DFT results

When the etch step (*O)2SiF2 + HCl(g) + NH3(g) → (*O)SiClF2 + *OH + NH3(g) (HCl breaking the Si-O back bond, with NH3 as the proton's relay; once the site has reacted with 1 HF) on hydroxylated (101) face of α-cristobalite (SiO2) bearing 4.9 Q³ silanols per nm² (1.63 nm² surface cell) is calculated with r2SCAN+rVV10 (remark: this method missed its lab check on barriers; a higher saddle may lie on the way; the saddle covers only a later part of the step), the barrier height relative to the separated reactants is -0.54 eV.
We ran r2SCAN on r2SCAN+rVV10 geometries on the reaction C-C + HBr → C-Br + H-C of one molecule with one C-C bond in a-C:H network whose H atomic fraction is 36% (represented by C96H54) (at one 1.58 Å bond picked for a low transition state, with the attacked C bonded to 1 H and 2 C, and the leaving C to 4 C at angles of 91°, 113° and 133° to the bond) (remark: barely checked against measurements; the glass is a bond-switching model; probably about 0.2 eV too low, to judge by coupled cluster on molecules; the highest of 2 saddles) and found that its barrier height ΔE‡ relative to the infinitely separated molecule and glass is 0.61 eV and its reaction barrier measured from the molecule's most stable state beside the bond is 0.78 eV.